L12-ordered Fe3Pd by MS2 -> net spin moment 2.18 μB per atom